{"compound": "Sr5Ga2", "space_group": "C2/c, no. 15", "system": "(100) slab, 9.0 Å film", "method": "r2SCAN+D3(BJ)", "calculated band-gap energy [eV]": 0.00}
{"compound": "BaPt2Sb2", "space_group": "C2/m, no. 12", "experiment": "band gap 0 eV (monoclinic variant of CaBe2Ge2 type, a metal, no gap)", "method": "HSE06", "calculated band-gap energy [eV]": 0.00}
{"compound": "BaPd2Al5", "space_group": "Immm, no. 71", "system": "(010) slab, 7.3 Å film", "method": "PBEsol", "calculated band-gap energy [eV]": 0.00}
{"compound": "Nb2IrAl3", "system": "(10-10) film, about 9 Å thick (on the ordered crystal's own axes)", "method": "r²SCAN", "calculated band-gap energy [eV]": 0.00}
{"compound": "CsLiPbSe2", "space_group": "C2/m, no. 12", "system": "(100) slab, 7.6 Å film", "method": "r²SCAN", "calculated band-gap energy [eV]": 2.04}
{"compound": "PtZn", "space_group": "Pmmn, no. 59", "method": "HSE06", "calculated band-gap energy [eV]": 0.00}
{"compound": "Cs2TaBr6", "space_group": "P-3m1, no. 164", "system": "(0001) slab, 12.5 Å film", "method": "r²SCAN", "calculated band-gap energy [eV]": 0.00}
{"compound": "BaSrLa2F10", "space_group": "I4/mmm, no. 139", "method": "HSE06", "calculated band-gap energy [eV]": 7.91}